{"formula": "polar o-phase (Pca21) HfO₂(001) capacitor with NiO₂-terminated LaNiO₃(001) top and bottom electrodes shorted together", "case": "8 cation planes thick, cubic perovskite LaNiO3 strained to fit the film, abrupt single-domain model, polarization counted from cubic fluorite", "xc": "LDA on r²SCAN+rVV10 geometries", "remark": "the same calculation in r2SCAN+rVV10 missed its lab check; the electrode is strained by up to 6.6%; an electrode reconstructed; sensitive to spin; a band edge is near the Fermi level in r2SCAN+rVV10, so carriers may spill into the film; includes any change in the interface's bonding", "n-type SBH difference between polarization states (away from minus toward the electrode) [eV]": 0.00}
{"formula": "InGaZnO4", "sg": "P2/m", "case": "Tc on Ga's site, Ga and Zn ordered in rows, charge 0, spin 2, about Cs symmetry, nucleus: Ga with 5 O at 1.91 to 2.02 Å, 3.15 Å from the atom with the most spin", "xc": "PBEsol on HSE06 geometries", "remark": "the isotropic part lacks core polarization", "isotropic hf interaction constant a of ⁶⁹Ga [MHz]": 37.4, "⁶⁹Ga anisotropic hyperfine parameter b (A∥ = a + 2b) [MHz]": 0.99}
{"formula": "bixbyite In₂O₃", "sg": "No. 206", "case": "Mg_In, on the In site with 6 O neighbours at a mean 2.19 Å, net spin 2 μB at charge +1 and 1 μB at charge 0", "xc": "DD-r²SCAN", "remark": "the same atoms are lower as another defect; the host also self-traps holes; such values missed their lab check", "vertical optical transition energy for hole ionization at q = +1 [eV]": 2.27}
{"formula": "Pca2_1 Hf₀.₅Zr₀.₅O₂(001) ferroelectric capacitor with RuAl(110) top and bottom electrodes in short circuit", "case": "8 cation planes thick, ordered alloy, CsCl-type RuAl strained to fit the film, abrupt single-domain model, polarization counted from cubic fluorite, with 1/2 H added for each outermost cation at its top interface", "xc": "LDA on r²SCAN+rVV10 geometries", "remark": "not checked against measurements", "polarisation-induced change in mean electron barrier Δφn (both interfaces, up state minus down state) [eV]": 0.16, "Eup − E_down per unit area [J/m2]": 0.05}
{"formula": "the reaction RuCl2(CO)3* → RuCl(CO)3* + Cl* on Al-terminated RuAl(100) precovered with 14.9 Al per nm²", "case": "1.07 nm² cell", "xc": "harmonic transition-state theory on rev-vdW-DF2", "remark": "this method missed its lab check on clean surfaces' barriers; it may split as it lands; the layer is metastable; a lower path, on which other bonds change too, may exist; may be too fast, as any rise to the separated fragments isn't counted", "log10 kf(200 °C) in s⁻¹": 5.3, "log10 kf(300 °C) in s⁻¹": 6.6, "log10 kf(400 °C) in s⁻¹": 7.5}
{"formula": "GaP", "case": "N_P-Si_Ga complex, charge 0, spin 1/2, about Cs symmetry, nucleus: Ga with 4 P at 2.35 to 2.41 Å, 4.07 Å from the atom with the most spin, mean of 2 alike", "xc": "DD-PBE0 on HSE06 geometries", "remark": "probably depends on the cell's size", "Voronoi spin population of the atom [electrons]": 0.026}
{"formula": "gaseous TaCl2(OH)", "case": "name: dichloro(hydroxo)tantalum", "xc": "ωB97M-V//ωB97X-D3(BJ)", "Ta 5d component of the MO hosting the attached electron after anion rearrangement [%]": 80, "Cl 3p component of the MO hosting the attached electron after anion rearrangement [%]": 9, "Ta 6s component of the MO hosting the attached electron after anion rearrangement [%]": 6, "residual weight of the rearranged anion's excess-electron orbital after projection onto the occupied free-atom shells [%]": 5, "RMS orbital radius r_rms of the additional electron in the rearranged negative ion [Å]": 1.6}
{"formula": "neutral hydrolysis of the Zr–N bond of ZrF₃-NH₂ (a model cluster for the oxidized zirconium nitride surface) in water", "case": "3 further explicit waters, in pure water, hydrolysis", "xc": "ωB97M-V/SMD//B3LYP-D4", "remark": "this method missed its lab check; the metal has fewer neighbors than in many solids, so may react far more easily than its film; the metal may hold too few waters; ωB97M-V's barriers on metals are below measured ones", "activation free energy at 25 °C (largest rise from the reactants or any earlier minimum) [kJ mol⁻¹]": 45.9, "decadic logarithm of the Eyring–Polanyi rate per bond in s⁻¹ at 25 °C in neat water": 4.8}
{"formula": "Mo(N(CH₃)₂)3 adsorbed on the Mo(321) surface carrying 13.2 preadsorbed O atoms per nm²", "case": "1.67 nm² cell", "xc": "optB88-vdW//rev-vdW-DF2", "remark": "the same calculation in rev-vdW-DF2 missed its lab check on clean surfaces; the layer has a lower arrangement that the search missed", "ΔEf [Mo(s), CH₄(g), NH₃(g), H₂(g) reference] [eV]": 2.54}
{"formula": "Mg on Ga's site with added H near the interface of Al2O3 on Al0.25Ga0.75N(0001)", "case": "3.5 Å into the Al0.25Ga0.75N from interface 1, the Ga face, (0001), of Al0.25Ga0.75N against Al2O3", "xc": "r2SCAN", "remark": "one site in one model; shallow levels aren't counted; its depth differs with its charge", "stable charge state across the Al₀.₂₅Ga₀.₇₅N band gap [e]": 0.00}
{"formula": "wurtzite GaN alloyed with Li and Ti at 8.33% and 16.7% of the cation sites, respectively", "case": "stress-free, one quasi-random Ga36Ti8Li4N48 cell", "xc": "r2SCAN", "remark": "the same calculation in r2SCAN+rVV10 missed its lab check", "ε∞,⊥": 5.88, "out-of-plane optical dielectric constant (parallel to c)": 6.07}
{"formula": "outward hopping of N atoms at the TiSi(210) surface with Si/Ti termination", "case": "axes b < c < a, 1.0 N atoms/nm², from its most stable site 2.15 to 4.3 Å deep to that up to 2.15 Å deep", "xc": "BEEF-vdW + harmonic transition-state theory on rescaled rev-vdW-DF2 geometries and vibrations", "remark": "not checked against measurements", "log₁₀ rate constant (s⁻¹) at 200 °C": 4.5, "log₁₀ rate constant (s⁻¹) at 300 °C": 5.9, "log₁₀ rate constant (s⁻¹) at 400 °C": 7.0}
{"formula": "gaseous Cu(nacnac)(PF3)", "case": "name: (N,N'-dimethyl-2,4-pentanediiminato)(trifluorophosphine)copper", "xc": "ωB97M-V without VV10//ωB97X-D3(BJ)", "total dipole moment [D]": 0.97}
{"formula": "amorphous In-Ga-Zn oxide (In:Ga:Zn = 1:4:1)", "case": "O atom (bonded to 1 In, 2 Ga and 1 Zn at 1.87 to 2.18 Å), defect-free, quenched sample 7", "xc": "LAK on r²SCAN geometries", "remark": "such values missed their lab check; a learned potential made the glass", "¹⁷O quadrupole coupling C_Q (eQV_zz/h) [MHz]": -2.06}
{"formula": "amorphous Ta2O5 with 4.7 OH per nm²", "case": "Si atom (bonded to N and 3 C) of intact adsorbed SiMe3(NMe2), coverage 0.79 per nm²", "xc": "PBEsol ΔSCF on r²SCAN+rVV10 geometries", "remark": "not checked against measurements; one small patch, and a learned potential made the glass; the surface is metastable, as it has a lower form; at best metastable, as a reacted form is lower", "Si 2p3/2 core-electron binding energy shift (ΔCEBE) from Si attached to N and 3 C in an isolated Me3SiNMe2 molecule [eV]": -0.67}
{"formula": "amorphous In-Ga mixed oxide with a molar In-to-Ga ratio of 2:1", "case": "O atom (bonded to 3 In and 1 Ga; 2.40 Å from the defect) at interstitial H (charge -1; as a hydroxyl; nearest metals In at 2.5 Å, In at 2.6 Å, In at 2.7 Å, Ga at 2.8 Å and Ga at 3.1 Å)", "xc": "r2SCAN", "remark": "not checked against measurements; a learned potential made the glass; metals trap two of the electrons, and in HSE06 such forms are almost never as stable as charge +1; includes a lasting rearrangement of the glass; without the cell's charged background, about 0.2 eV higher per unit of positive charge; with the core hole its sign may differ", "initial-state contribution to the O 1s binding energy shift from the average over O atoms in the defect-free film [eV]": 0.49, "O 1s binding energy shift without final-state effects, relative to the same atom in the absence of the defect [eV]": 0.37}
{"formula": "O vacancy close to the o-Hf₀.₅Zr₀.₅O₂(100)/a-Al₂O₃ heterointerface", "case": "1.0 Å into the amorphous Al2O3 from interface 2, at a site bonded to 2 Al + 1 Zr", "xc": "TASK", "remark": "one site in one model; a lower structure may be missing; the same calculation in HSE06 missed its lab check", "effective correlation energy U for defect charge q = +1 [eV]": 0.41}
{"formula": "monoclinic HfO₂", "case": "C_O-Sc_Hf complex, charge +2, spin 1/2, on the O site with 3 Hf at a mean 2.08 Å, about C1 symmetry, nucleus: O with 4 Hf at 2.11 to 2.29 Å, 2.54 Å from the atom with the most spin", "xc": "PBEsol on HSE06 geometries", "¹⁷O isotropic hyperfine coupling constant [MHz]": -9.20, "anisotropic ¹⁷O hyperfine coupling constant b (A∥ = a + 2b) [MHz]": -2.89, "quadrupolar coupling constant χ of oxygen-17 [MHz]": -0.98, "Voronoi spin population of the atom [electrons]": 0.024}
{"formula": "solid-phase V(acac)3 (acac = acetylacetonate)", "case": "molecular crystal, space group P21/c", "xc": "r²SCAN+rVV10//rev-vdW-DF2", "remark": "the same calculation in rev-vdW-DF2 missed its lab check on differences between like compounds; melting and decomposition are ignored; the crystal's vibrations may need more k-points", "log10 of the vapor pressure in Pa at 25 °C": -5.7, "log10 of the vapor pressure in Pa at 100 °C": -0.7, "log10 of the vapor pressure in Pa at 150 °C": 1.6, "log10 of the vapor pressure in Pa at 200 °C": 3.5, "T_sub at a vapor pressure of 1 Torr [K]": 435}
{"formula": "a free-standing (001) film of 6 cation layers cut from polar orthorhombic (Pca21) ZrO2", "case": "polar axis c, 1×2 cell, with 3 × (F⁻ added on the positive face and O replaced by F on the negative face) per 53 Å² cell", "xc": "PBEsol on r²SCAN+rVV10 geometries", "remark": "not checked against measurements; includes the effect of the field from its faces' net charge; it may have no barrier to the lower form; rough, as the bare film leaves this phase; only metastable", "reaction energy ΔEr of the bare film with HF, releasing H₂O, per pair of charges placed on the faces (negative if exothermic) [eV]": -2.092}
{"formula": "otherwise H-covered Si(001)-2×1", "case": "band of the Si-H stretch of SiH bonded to three Si (one mode per cell) at the reacting site after the step H2O(g) → OH* + H* (at the two atoms of one dimer (bare Si and bare Ge)), 2.4 nm² cell", "xc": "r²SCAN+rVV10", "remark": "the product may have lower forms", "mean bond length ⟨r⟩ of the stretching bonds [Å]": 1.496, "bond-parallel Cartesian force constant k∥ between the two bonded atoms [eV/Å²]": 15.8}
{"formula": "GaAs", "case": "Ga_As-Liᵢ complex, charge -1, C3v symmetry, local vibrational mode: the 3rd highest of 3, mostly of atoms other than the defect's Li", "xc": "HSE06 at r²SCAN's lattice", "remark": "may lie within the host's longitudinal optical band", "harmonic mode frequency ω (64-site supercell, Brillouin zone sampled at one point) [1/cm]": 304}
{"formula": "amorphous multicomponent oxide with In, Ga and Zn cations in a mole ratio of 1:1:2", "case": "Ga atom (neighbours O at 1.83, 1.84 and 1.85 Å; H at 1.63 Å; nearest metal Ga at 3.07 Å; 1.63 Å from the defect) at an O vacancy holding one H (charge +1; as H on metal; the missing O was bonded to 1 In, 1 Ga and 2 Zn; nearest metals Ga at 1.8 Å, Zn at 2.2 Å, In at 2.5 Å, Zn at 2.9 Å and Ga at 3.2 Å)", "xc": "HSE06 on r²SCAN geometries", "remark": "such values missed their lab check; a learned potential made the glass", "⁷¹Ga quadrupolar coupling constant C_Q [MHz]": 11.3, "η (EFG)": 0.83}
{"formula": "surface reaction AlH₂I* → AlHI* + H* over θ-CuAl₂(101) (Al/Cu termination)", "xc": "harmonic transition-state theory on optB88-vdW//rev-vdW-DF2", "remark": "the same calculation in rev-vdW-DF2 missed its lab check on barriers", "log10 kf(200 °C) in s⁻¹": 11.1, "log10 kf(300 °C) in s⁻¹": 11.4, "log10 kf(400 °C) in s⁻¹": 11.6, "common logarithm of the rate constant of the back reaction in s⁻¹ per site, at 300 °C and unit coverages": 10.0, "log10 of the fraction of gas-phase collisions with the surface that lead to reaction at 300 °C": 0.0}
{"formula": "cyclo[C(CO)CHCHCHCH](ads) on Ir(100)", "xc": "rev-vdW-DF2", "shortest C–Ir bond length between adsorbate and surface [Å]": 2.00, "r(O–C) within the adsorbate [Å]": 1.20, "r_max(C–C), adsorbate-internal bonds [Å]": 1.49}
{"formula": "Si-substituted InSb (F-43m, 1.56% Si occupancy on the Sb site, 2.3×10²⁰ cm⁻³)", "case": "periodic array of neutral dopants, at the undoped r2SCAN+rVV10 lattice, no spin-orbit coupling", "xc": "TASK on r²SCAN geometries", "remark": "not checked against measurements", "depth of the Fermi level below the VBM [eV]": 0.133, "E_CBM − EF [eV]": 0.538}
{"formula": "3C-SiC", "case": "Rh_Si, 3C polytype, charge 0, spin 1/2, about C3v symmetry, nucleus: Rh with 4 C at 1.99 to 2.03 Å, part of the defect and with the most spin", "xc": "r²SCAN on HSE06 geometries", "Voronoi spin population of the atom [electrons]": 0.252}
{"formula": "GaN", "case": "O_N-V_Ga complex, net spin 1 μB at charge +1 and 2 μB at charge 0", "xc": "DD-r²SCAN", "remark": "the spin is unsure; may be a broken-symmetry spin state; such values missed their lab check", "vertical emission energy for radiative capture of an electron by the defect in charge state +1 [eV]": 1.99, "E_abs for electron photoemission to the conduction band from q = 0 (vertical) [eV]": 3.19, "vertical transition energy for radiative hole capture, initial charge state 0 [eV]": 0.50, "vertical optical transition energy for hole ionization at q = +1 [eV]": 1.70}
{"formula": "abstraction reaction RuH₂(PF₃)₄ + H → RuH(PF₃)₄ + H₂ in the gas phase", "xc": "transition-state theory with Eckart tunneling on PBE0-D3(BJ)//ωB97X-D3(BJ)", "remark": "not checked against measurements", "log10 of the high-pressure-limit rate constant (cm³ molecule⁻¹ s⁻¹) at 100 °C": -10.1, "log10 of the high-pressure-limit rate constant (cm³ molecule⁻¹ s⁻¹) at 200 °C": -10.1, "log10 of the high-pressure-limit rate constant (cm³ molecule⁻¹ s⁻¹) at 300 °C": -10.1, "log10 of the high-pressure-limit rate constant (cm³ molecule⁻¹ s⁻¹) at 400 °C": -10.1}
{"formula": "AbC/AbC-stacked PtSSe over ZrS₂ (S, Pt and Se planes from the bottom up)", "case": "sites lettered from the bottom, anions in capitals, strained to a common lattice", "xc": "LDA", "remark": "not checked against measurements", "E_VBM − E_vac (top side) [eV]": -5.444, "E_CBM w.r.t. the vacuum above the top surface [eV]": -5.052}
{"formula": "bare Ru(0001) surface", "case": "ordered monolayer of the phosphonic acid C18H39O3P (R-PO(OH)2 → RPO3* + H2, R = octadecyl), 3.17 molecules per nm², 1 per cell", "xc": "rev-vdW-DF2", "remark": "this kind of calculation missed its lab check; such tilts were far too large", "θ_tilt of the chains (vs surface normal) [degrees]": 57}
{"formula": "the reaction RhCl(CO)2* → Rh(CO)2* + Cl* on Rh(211) precovered with 7.5 CO per nm²", "case": "1.07 nm² cell", "xc": "optB88-vdW//rev-vdW-DF2", "remark": "the same calculation in rev-vdW-DF2 missed its lab check on clean surfaces' barriers; any barrier to entering the layer is left out", "transition-state energy referenced to the vapour-phase reactant [eV]": -2.60}